First-principles data

We ran r2SCAN meta-GGA on Na$_4$CuPu$_3$S$_8$ (space group R$\bar{3}$m, no. 166) and found that its Fermi-level density of states g(E$_F$) in the presence of SOC is 0.80 per eV per atom.
We ran r2SCAN+rVV10 on Tb$_7$RuI$_{12}$ (space group R$\bar{3}$, no. 148) and found that its net non-4f spin moment including spin–orbit interaction is 1.00 μB per formula unit.
When Zr5Sb3Se (space group P63/mcm) is calculated with r2SCAN meta-GGA, the bulk modulus is 118 GPa.
We ran r2SCAN+U on cubic double perovskite Sr$_2$NiIrO$_6$ and found that its modulus of the nickel nuclear quadrupole coupling e²Qq/h is 0.569 MHz, its highest pure quadrupole resonance frequency of nickel is 0.285 MHz, its electric field gradient V$_{zz}$ at O is 10.0 ×10²¹ V/m², its oxygen electric field gradient (EFG) asymmetry parameter is 0.00, its modulus of the oxygen nuclear quadrupole coupling e²Qq/h is 6.19 MHz and its highest pure quadrupole resonance frequency of oxygen is 1.86 MHz.